DFT results

Cs2Rb2Au2PAs in Pm
functional: PET-OMat-S (machine-learned potential)
cell volume per atom: 36.2 Å^3/atom

2H delafossite silver aluminate, +6.75% shear, axes [0001] and [11-20]
functional: DFT (r2SCAN)
remark: doubtful: two programs disagree under PBEsol
direction-averaged hole mass mh (harmonic mean): 4.095 mₑ